With DFT-LDA, we obtain for CdSnSeTe (R3m) (remark: doubtful: it includes the strain energy of another functional's geometry) an energy of formation of -0.30 eV per atom.